crystal	symmetry	system	functional	remark	result
monoclinic HfO2	P21/c	Se on O's site, on the O site with 4 Hf neighbours at a mean 2.20 Å, net spin 0 μB at charge +6 and 1 μB at charge +5, in a metastable form at charge +6	r2SCAN meta-GGA	it has rearranged away from the named sites; one charge is never the lowest (negative U); an unsure charge correction; one charge would lose its carrier to a band	configuration-coordinate difference ΔQ between the q = +6 and q = +5 equilibrium geometries 8.69 amu^½ Å; maximum atomic displacement between charge states +6 and +5 0.69 Å
O vacancy capturing one H in amorphous In-Zn-O (In:Zn = 1:2)	-	mean over sites, Fermi level at the conduction band minimum, against ½O2 and ½H2	DD-PBE0	a learned potential made the glass; not checked against measurements; some of its traps are shallow in r2SCAN, and may ionise in a larger cell	formation energy of the defect in the -1 charge state 4.25 eV
the second transition state in the aqueous cleavage of the Ge-Sn bond of GeH2(OH)-SnH3 (a cluster model of GeSn) by HF	-	3 further explicit waters, etchant at 1 mol/L, associative path; at this point: Ge-Sn breaks and H transfer	B3LYP-D4/C-PCM	-	distance between the central Ge and the leaving Sn 3.637 Å; unsigned wavenumber of the imaginary mode 515 1/cm
monoclinic zirconium oxide	-	defect pair of an O vacancy and a substitutional F impurity at the O site, charge 0, spin 1/2, on the O site with 4 Zr at a mean 2.21 Å and the O site with 3 Zr at a mean 2.09 Å, about C1 symmetry, nucleus: Zr with 6 O at 2.09 to 2.26 Å, 3.34 Å from the atom with the most spin	DD-PBE0 on HSE06 geometries	-	Voronoi spin population of the atom 0.126 electrons
a-InGaZnO4 at a low density of 5.24 g/cm³	-	O atom (bonded to 1 In, 1 Ga and 1 Zn; 3.39 Å from the defect) at an O vacancy (charge 0; the missing O was bonded to 2 In and 2 Zn; nearest metals In at 1.7 Å, Zn at 1.9 Å, In at 2.1 Å, Zn at 2.1 Å and Ga at 3.4 Å)	r2SCAN meta-GGA	not checked against measurements; a learned potential made the glass; with the core hole its sign may differ	O 1s binding energy shift in the initial-state approximation, relative to the O mean in the pristine film -0.47 eV; ΔE_B(O 1s, initial state) with respect to the same site in the defect-free cell -0.06 eV
gas-phase reaction between MoOF4 and SiH4 yielding the addition product MoH(SiH3O)F4	-	-	transition-state theory with Eckart tunneling on CCSD(T)//ωB97X-D3(BJ)	not checked against measurements; may be far slower at low pressure; its basis overbinds saddles with such heavy atoms, so the barrier is probably too low	log₁₀ of the second-order rate constant (cm³ molecule⁻¹ s⁻¹) in the infinite-pressure limit at 100 °C -33.2; log₁₀ of the second-order rate constant (cm³ molecule⁻¹ s⁻¹) in the infinite-pressure limit at 200 °C -28.9; log₁₀ of the second-order rate constant (cm³ molecule⁻¹ s⁻¹) in the infinite-pressure limit at 300 °C -26.0; log₁₀ of the second-order rate constant (cm³ molecule⁻¹ s⁻¹) in the infinite-pressure limit at 400 °C -24.0
bare Cu(111) surface	-	hexanethiol adsorbed, 0.88 nm² cell	transition-state theory on optB88-vdW//r²SCAN+rVV10	not checked against measurements; crowded by its periodic images	Arrhenius activation energy of molecular desorption at 250 °C 1.16 eV; lg(k_des/s⁻¹), molecular desorption, T = 150 °C 4.3; lg(k_des/s⁻¹), molecular desorption, T = 250 °C 6.9; lg(k_des/s⁻¹), molecular desorption, T = 350 °C 8.7; lg(k_des/s⁻¹), molecular desorption, T = 450 °C 10.0
Si-Ge bond breaking by H2O in the water-solvated SiH(OH)2-GeH3 cluster model of SiGe	-	3 further explicit waters, in pure water, associative path	PBE0-D3(BJ)/SMD//B3LYP-D4	this method missed its lab check; the change with temperature is unreliable; a lower path may exist; ωB97M-V's barriers for Ge and SiGe are far above those from measured etch rates	per-bond log10 TST rate (rate in s⁻¹) in water alone at T = 80 °C 0.4; per-bond log10 TST rate (rate in s⁻¹) in water alone at T = 160 °C 1.5
Ru(cyclo-C(CH2CH3)CCHCHCH)* → Ru* + cyclo-C(CH2CH3)CCHCHCH* on Ru(10-15)	-	-	r²SCAN+rVV10//rev-vdW-DF2	this method puts whole depositions too far uphill	ΔE_r (each adsorbed species calculated separately) -0.03 eV
rutile magnesium fluoride	-	P in an interstitial position	HSE06 hybrid DFT	a lower state may be missing; this method missed its lab check on levels	PL band width W(300 K) for electron capture by the +2 state 0.96 eV
product adduct of the vapor-phase abstraction step TaBr5 + SiCl3 → TaBr4 + SiBrCl3	-	doublet	PW6B95-D3(BJ)//ωB97X-D3(BJ)	not checked against measurements; strong spin-orbit coupling is left out	enthalpy relative to the separated reactants at 298 K -96.0 kJ/mol
amorphous Si4O5N2	-	one Ne atom, at one cell's bottleneck, in a ring of 6 Si, 1 N and 5 O atoms, centred 2.07 Å from the nearest atom of the undisturbed glass, closest contact Ne to O 2.35 Å	r²SCAN on r²SCAN+rVV10 geometries	not checked against measurements; a learned potential made the glass	activation energy for permeation, from the gas phase to the top of the easiest path through the glass 0.78 eV; migration barrier from the lowest-energy site to the highest saddle point on the most favorable path through the glass 0.84 eV
gas-phase reaction GaH2Me → GaHMe + H	-	-	a collision-limit estimate on PBE0-D3(BJ)	not checked against measurements	upper limit of log10 k∞ (k∞ in s⁻¹) at 200 °C -18.5; upper limit of log10 k∞ (k∞ in s⁻¹) at 300 °C -12.2; upper limit of log10 k∞ (k∞ in s⁻¹) at 400 °C -7.8
the reaction CF2O* → CFO* + F* on Rh(211)	-	-	harmonic transition-state theory on RPBE//rev-vdW-DF2	-	log₁₀ of the forward rate constant k_f (s⁻¹) at 200 °C 11.6; log₁₀ of the forward rate constant k_f (s⁻¹) at 300 °C 11.9; log₁₀ of the forward rate constant k_f (s⁻¹) at 400 °C 12.1; log10 of the reverse rate constant in s⁻¹ at 300 °C, per site at unit coverages 0.2; log10 of the reaction probability per incident gas molecule at 300 °C -5.3
gas-phase dissociation Ge(CH2Ph)Cl3 → Ge(CH2Ph)Cl2 + Cl	-	-	PBE0-D3(BJ)//ωB97X-D3(BJ)	not checked against measurements	energy required to break the bond at T = 0 K 3.90 eV
reaction TiCpCl* → Ti(Cp)* + Cl* on Al-terminated γ-TiAl(110)	-	-	rev-vdW-DF2	-	d(Ti–Cl) at the transition state for the bond being cleaved 3.38 Å; ν_imag of the transition state (magnitude, slab frozen) 66 1/cm; net Bader charge of the adsorbate at the transition state -0.40 e; ZPVE correction to the forward barrier height -0.02 eV
In-Ga-Zn oxide (amorphous, 2:1:1 metal atomic ratio)	-	O atom (bonded to 2 In and 1 Ga; 3.74 Å from the defect) at interstitial H (charge +1; as a hydroxyl; nearest metals Zn at 2.5 Å, In at 2.5 Å, In at 2.6 Å, Ga at 2.7 Å and In at 3.1 Å)	r2SCAN meta-GGA	such values missed their lab check; a learned potential made the glass	NQCC C_Q for ¹⁷O 5.57 MHz; η (EFG) 0.17
AlAs (aluminum arsenide)	-	substitutional O impurity at the As site, charge -1, O relaxed off the site, no free-carrier scattering	r²SCAN + T-matrix and Boltzmann transport	this method missed its lab check on dopants that give free carriers; the defect's scattering is probably a little low	κ_ph (T = 300 K, n_def = 1 × 10¹⁷ cm⁻³) 100 W/m-K; κ_lat(300 K) at a defect concentration of 1×10¹⁸ cm⁻³ 96.5 W/m-K; phonon thermal conductivity at 300 K and a defect density of 1 × 10¹⁹ cm⁻³ 73.7 W/m-K; lattice thermal conductivity κ_L (300 K, 1e20 defects/cm³) 31.4 W/m-K; phonon thermal conductivity at 300 K and a defect density of 1 × 10²¹ cm⁻³ 10.3 W/m-K
acid dissociation [MoO2(H3SiO4)(OH)(H2O)2] ⇌ [MoO3(H3SiO4)]⁻ + H⁺ + 2 H2O in water	-	ligand, in any protonation state: silicate	ωB97M-V/SMD//B3LYP-D4 with 12 explicit outer waters plus a DLPNO-CCSD(T) correction found without them	the same calculation in ωB97M-V/SMD missed its lab check; the method's mean absolute error on like measurements is 1.9 log units	acid dissociation exponent at 25 °C 2.2
near-interface N dangling bond with three Ga back bonds for SiO2 on polar-oriented Al0.25Ga0.75N	-	1.1 Å into the Al0.25Ga0.75N from interface 2, the N face, (000-1), of Al0.25Ga0.75N against SiO2	HISS	one site in one model; the defect moves or rebonds away from this site; not converged with the cell's size; the same calculation in HSE06 failed its lab check on Si and SiC	Fermi level position above the Al0.25Ga0.75N VBM where the stable charge state changes between +1 and 0 1.91 eV
gas-phase dissociative ionization e⁻ + RuCpMe(CO)2 → RuCpMe(CO)⁺ + CO + 2 e⁻	-	-	ωB97M-V//ωB97X-D3(BJ)	not checked against measurements	0 K thermochemical threshold energy 9.15 eV
gaseous P(OH)2⁺	-	singlet, cation of: dihydroxophosphorus	ωB97X-D3(BJ)	-	energy of zero-point vibrations 0.797 eV; lowest vibrational frequency in the harmonic approximation 400 1/cm; ω_max (harmonic) 3742 1/cm
Mo(C6H6)2/β-Mo2N(001) (mixed Mo/N termination)	-	-	rev-vdW-DF2	-	d(C_ads–Mo_surf), shortest 2.33 Å; d(H_ads–Mo_surf), shortest 2.06 Å; longest Mo-C bond length in the adsorbate 2.35 Å; max. C-C bond length (adsorbate) 1.49 Å; longest C-H bond length in the adsorbate 1.16 Å
fluorinated wz-ZnO(10-10), 11.9 F nm⁻²	-	ligand transfer F* + CCl4 → Cl* + CFCl3, which hands Cl to a top Zn atom (originally bonded to 4 F and 1 O), 1.34 nm² cell	transition-state theory on r²SCAN+rVV10	this method missed its lab check on barriers; a higher saddle may lie on the way; the surface is metastable, as it has a lower form	log10 of the rate per empty site in s⁻¹ for gas-phase reactant at 1 Torr crossing the barrier at 150 °C 2.0; log10 of the rate per empty site in s⁻¹ for gas-phase reactant at 1 Torr crossing the barrier at 250 °C 2.0; log10 of the rate per empty site in s⁻¹ for gas-phase reactant at 1 Torr crossing the barrier at 350 °C 2.0; common logarithm of the elementary-step rate constant in s⁻¹ at 150 °C, referenced to the adsorbed state 7.2; common logarithm of the elementary-step rate constant in s⁻¹ at 250 °C, referenced to the adsorbed state 8.2; common logarithm of the elementary-step rate constant in s⁻¹ at 350 °C, referenced to the adsorbed state 8.9
amorphous indium gallium oxide with an atomic In:Ga ratio of 1:5	-	O atom (bonded to 3 Ga; 3.61 Å from the defect) at an O vacancy holding one H (charge -1; as H on metal; the missing O was bonded to 3 Ga; nearest metals Ga at 1.9 Å, Ga at 2.0 Å, Ga at 2.6 Å, Ga at 3.2 Å and Ga at 3.4 Å)	r2SCAN meta-GGA	not checked against measurements; a learned potential made the glass; metals trap two of the electrons, and in HSE06 such forms are almost never as stable as charge +1; without the cell's charged background, about 0.2 eV higher per unit of positive charge; with the core hole its sign may differ	O 1s binding energy shift in the initial-state approximation, relative to the O mean in the pristine film -0.34 eV; ΔE_B(O 1s, initial state) with respect to the same site in the defect-free cell -0.07 eV
cubic Al3Sc (scandium trialuminide)	Pm-3m, cubic	native Sc interstitial	r²SCAN + transition-state theory with r²SCAN vibrations	this method missed its lab check on diffusion in compounds; its lowest form is Sc on Al's site plus Al interstitial	log10(D_defect / cm² s⁻¹) at 300 °C -9.0
gas-phase dissociation c-C3F6O⁺ (rearranged) → C3F5O⁺ (SMILES FC(F)(F)[C]1OC1(F)F) (rearranged) + F	-	parent molecule: hexafluoropropylene oxide	ωB97M-V//ωB97X-D3(BJ)	not checked against measurements	ΔE_diss(0 K) 2.72 eV
wurtzite AlN:Hf with 6.25% cation-site substitution and 2.08% of cation sites vacant for charge compensation	-	(0001) film at +1% biaxial strain, one quasi-random Al44Hf3N48 cell	r²SCAN+rVV10	this method missed its lab check	squared thickness-mode coupling factor k_t² 12.4 %
adsorbate-free GaP(110)	-	reaction N (adatom) + P (top layer) → N (top layer) + P (adatom) (an adatom's exchange into the top layer), 1.25 nm² cell	r²SCAN+rVV10	not checked against measurements	forward barrier from an intermediate state 1.45 eV; activation energy of the reverse reaction starting from an intermediate 1.05 eV
lithium- and silicon-codoped wurtzite GaN, with 2.08% and 4.17% of cation sites occupied, respectively	-	stress-free, one quasi-random Ga45Si2LiN48 cell, single domain	HSE06 hybrid DFT	the same calculation in r2SCAN+rVV10 missed its lab check	piezoelectric charge coefficient (d33) 2.6 pm/V; piezoelectric charge coefficient (d31) -1.4 pm/V; piezoelectric charge coefficient (d15) -3.0 pm/V; effective piezoelectric coefficient d33,f of a clamped film along c 1.98 pm/V
bare Mo(110)	-	surface Mo atom (bonded to 10 Mo, and to Si of the adsorbate; 0.1 Å above the adsorbate-free surface's top heavy atom) beside the adsorbed product of the step SiH2Cl2 → SiH2Cl* + Cl*, coverage 0.89 per nm²	r²SCAN ΔSCF on r²SCAN+rVV10 geometries	its lab check passed, but had no case like this; the product may have lower forms	Fermi-referenced Mo 3d5/2 XPS binding energy calibrated to a single measured peak 227.66 eV; binding energy offset of the molybdenum 3d5/2 photoemission peak from the substrate's own peak -0.23 eV; initial-state part of BE(Mo 3d5/2) − BE(substrate Mo 3d5/2) -0.14 eV; final-state (screening) contribution to the Mo 3d5/2 binding energy shift from the substrate line -0.09 eV
a shorted capacitor of wurtzite AlN (0001) between SrO-ended SrRuO3(001) electrodes	-	8 cation planes thick, cubic perovskite SrRuO3 strained to fit the film, abrupt single-domain model	RPBE on r²SCAN+rVV10 geometries	the same calculation in HSE06 missed its lab check; an electrode reconstructed; carriers spilled into the film in r2SCAN+rVV10, so barriers and fields reflect a pinned band edge, not the interface	electron injection barrier at the electrode from which the polarization points away 4.49 eV; electron SBH at the interface on the head side of the polarization vector -0.10 eV; hole injection barrier at the electrode from which the polarization points away -0.35 eV; hole SBH at the interface on the head side of the polarization vector 4.24 eV